First-principles data

With PBEsol+U, we obtain for Mg3Zn2CdO6 in P31m a minimum optical phonon frequency ω_min at the Γ point (imaginary modes negative) of 111.5 cm-1. With PBEsol, we obtain for Th2SbN2 in I4/mmm a minimum optical phonon frequency ω_min at the Γ point (imaginary modes negative) of 68.58 cm-1. Calculations on LaAgO2 in P63/mmc (under 20 GPa) with PBE yield a minimum optical phonon frequency ω_min at the Γ point (imaginary modes negative) of -38.34 cm-1, a mean electronic dielectric constant ε∞ of 5.175, a n∞ (orientational average) of 2.275 and a refractive index difference ne − no of -0.111. Calculations on BiBPAs in R3m with PBEsol yield a minimum optical phonon frequency ω_min at the Γ point (imaginary modes negative) of 41.12 cm-1.